Calculated properties

When an orthorhombic FeScSi(101) slab (space group Pnma) (terminated by ScSi over Sc) is calculated with DFT (r2SCAN), the m_loc of the uppermost Fe sites is 2.52 μB.
When S vacancy in Cu2MgSnS4 (space group I-42m) (in the growth that favours it most) is calculated with r2SCAN with HSE06 band edges (remark: further charges may be stable), the formation energy in the 0 charge state with the Fermi level at the valence band maximum is 1.22 eV.
We ran DFT (r2SCAN) on the (100) surface of MgAlBO4 (space group Pnma) (ending in Mg over 2 O) and found that its γ_surf is 1.5 J/m^2.
We ran r2SCAN+rVV10 on a random alloy of AgAlTe0.75S1.25 (space group I-42d) and found that its mean Ag–Te NN distance is 2.77 Å, its mean Ag–S NN distance is 2.59 Å, its mean Al–Te NN distance is 2.59 Å and its mean Al–S NN distance is 2.28 Å.
We ran DFT (r2SCAN) on the (10-14) surface of rhombohedral LaAlO3 (space group R-3c) (ending in O over LaAlO, from the bulk band edges) and found that its valence band maximum below the vacuum level is 6.8 eV.
When F incorporated on the Se sublattice (F_Se) in tetragonal HgMgSe2 (space group P-4m2) is calculated with hybrid DFT (HSE06), the (+/0) thermodynamic transition level above the valence band edge is 1.50 eV and the (+/0) thermodynamic transition level below the conduction band edge is 0.01 eV.
When C incorporated on the Ge sublattice (C_Ge) in B20 GeRu (in the growth that favours it most) is calculated with r2SCAN with HSE06 band edges, the formation energy in the 0 charge state with the Fermi level at the valence band maximum is 2.53 eV.
When an orthorhombic BiCaO5V(011) slab (space group Pbca) (terminated by O over CaV) is calculated with DFT (r2SCAN), the E − E_VBM of occupied surface states is 1.01 eV, the bulk CBM minus lowest unoccupied surface-state energy is 0.57 eV and the tensile surface stress τ averaged over in-plane directions is -0.4 N/m.
We ran r2SCAN+rVV10 with HSE06 band edges on interstitial H in CuC2N3 (space group Cmcm) (in the growth that favours it most) and found that its defect formation energy at mid-gap is 1.24 eV.
We ran DFT (r2SCAN) on a cubic FeIr7(110) slab (space group Fm-3m) (terminated by 4 Ir over FeIr3) and found that its electron work function is 4.8 eV.
We ran r2SCAN with HSE06 band edges on Ti vacancy in SrTiN2 (space group P4/nmm) and found that its unpaired electron number in the q = -3 state is 1 and its unpaired electron number in the q = -4 state is 0.00.
When a random alloy of Y4.5Sc1.5WO12 (space group R-3) is calculated with DFT (r2SCAN), the volume is 13 Å3/atom.
We ran r2SCAN+rVV10 on monoclinic NiS6Ta2 (space group C2/m) and found that its volume is 19 Å3/atom.
When an As interstitial (As_i) in orthorhombic AsCdNa (space group Pnma) is calculated with r2SCAN with HSE06 band edges (remark: further charges may be stable), the unpaired electron number in the q = +1 state is 0.00 and the unpaired electron number in the q = 0 state is 1.
When Al incorporated on the B sublattice (Al_B) in orthorhombic B14CaMg (space group Imma) (site 16j at 0.16 0.06 0.84) is calculated with r2SCAN with HSE06 band edges, the full width at half maximum of the emission band at 300 K for electron capture at charge +1 is 0.39 eV.
When H in an interstitial position (H_i) in aluminium nitride is calculated with hybrid DFT (HSE06), the (+/-) thermodynamic transition level above the valence band edge is 3.17 eV and the (+/-) thermodynamic transition level below the conduction band edge is 2.43 eV.
We ran hybrid DFT (HSE06) on an Al antisite on the Ge site (Al_Ge) in monoclinic Al2Ge2O7 (space group C2/c) and found that its (+/0) thermodynamic transition level above the valence band edge is 0.88 eV, its (+/0) thermodynamic transition level below the conduction band edge is 4.74 eV, its (0/-) thermodynamic transition level above the valence band edge is 1.45 eV and its (0/-) thermodynamic transition level below the conduction band edge is 4.17 eV.
When Sm on Cu's site in Cu2MoSe4 (space group P-42m) is calculated with r2SCAN+rVV10 with HSE06 band edges (remark: further charges may be stable; 4f levels left out), the (2+/+) thermodynamic transition level above the valence band edge is 0.42 eV, the (2+/+) thermodynamic transition level below the conduction band edge is 0.93 eV, the (+/0) thermodynamic transition level above the valence band edge is 1.14 eV and the (+/0) thermodynamic transition level below the conduction band edge is 0.21 eV.
When Ge incorporated on the In sublattice adjacent to Ti incorporated on the In sublattice (Ge_In–Ti_In) in c-diindium trioxide is calculated with hybrid DFT (HSE06), the binding energy (isolated defects minus complex) for Ge_In^{+} + Ti_In^{+} → (Ge_In–Ti_In)^{2+} is -0.33 eV.
We ran DFT (r2SCAN) on a monoclinic Hf5S8(11-1) slab (space group C2/m) (terminated by 2 S over 2 Hf) and found that its Δz of surface S (positive away from the slab center) is 0.09 Å.
When the (100) surface of RbMnCl3 (space group Pm-3m) (ending in half a plane of RbCl over MnCl2) is calculated with r2SCAN+U, the m_loc of the uppermost Mn sites is 4.38 μB.
When rhombohedral Ni3O8 (space group R-3) is calculated with DFT (r2SCAN), the NN O–O separation is 1.40 Å and the nearest-neighbour Ni–O distance is 1.97 Å.
When a monoclinic Ba4Cu2O7(10-1) slab (space group P21/c) (terminated by Ba over O, O and CuO, from the bulk band edges) is calculated with DFT (r2SCAN), the electron affinity is 2.5 eV.
When a tetragonal As4Cd2SiSn(110) slab (space group I-4) (terminated by As over CdSn, from the bulk band edges) is calculated with r2SCAN+rVV10, the electron affinity is 4.5 eV.